First-principles data

According to r2SCAN+SOC, AuCu7Sn8 (P2/m, #10) has a density of states N(E) averaged over approximately E_F ± 0.4 eV of 0.316 states/eV per atom. According to DFT (PBEsol), a neutral oxygen interstitial defect in Ag12AuSn6 (R-3, #148) (supercell size: 38 atoms) has a density of states N(E) averaged over approximately E_F ± 0.4 eV of 0.331 states/eV per atom. According to HSE06 hybrid DFT, a neutral Ni vacancy in MoPtNi2 (I4/mmm) (32-atom cell) has a density of states N(E) averaged over approximately E_F ± 0.4 eV of 0.544 states/eV per atom. At the PBEsol+SOC level, Cd2Ge4Mn3Re3 (Cmmm, #65) shows a density of states N(E) averaged over approximately E_F ± 0.4 eV of 0.740 states/eV per atom, a largest on-site spin moment of 2.859 μB and a maximum absolute local orbital moment of 0.102 μB. At the r2SCAN meta-GGA level, a neutral zirconium vacancy in CsTe5UZr (Pmma, #51) (supercell size: 32 atoms) shows a density of states N(E) averaged over approximately E_F ± 0.4 eV of 0.508 states/eV per atom, a degree of spin polarisation around E_F of 44.91 %, a total spin magnetic moment of the cell of 7.271 μB and a largest on-site spin moment of 2.181 μB. According to HSEsol+SOC, a cadmium atom occupying an aluminum lattice site in Al12W (Im-3, #204) (substituted fraction x = 1/24) has a density of states N(E) averaged over approximately E_F ± 0.4 eV of 0.300 states/eV per atom. At the HSE06 hybrid DFT level, Al4N2PSb (Amm2) shows a density of states N(E) averaged over approximately E_F ± 0.4 eV of 0.112 states/eV per atom. According to HSE06 hybrid DFT, a germanium atom occupying a bismuth lattice site in AuBiCa (Cmc21, #36) (substituted fraction x = 1/8) has a density of states N(E) averaged over approximately E_F ± 0.4 eV of 0.119 states/eV per atom.